Calculated properties

r2SCAN+rVV10 predicts that AsH$_3$(ads) on dehydrated amorphous SiO$_2$, 1.4 free OH per 100 Å², strained Si exposed (coverage 0.69 × 10¹⁴ cm⁻², molecular state) (remark: one small patch, and a learned potential made the glass; the surface is metastable, as it has a lower form) has a shortest bond from adsorbate As to surface Si of 2.51 Å and a largest change in As-H bond length on adsorption of -0.020 Å. r2SCAN+rVV10 predicts that AsH3 adsorbed on bare Si(100), with buckled dimers (p(2×2)) (coverage 0.85 per nm², intact) (remark: at best metastable, as a reacted form is lower in r2SCAN+rVV10) has a shortest bond from adsorbate As to surface Si of 2.42 Å and a largest change in As-H bond length on adsorption of -0.017 Å.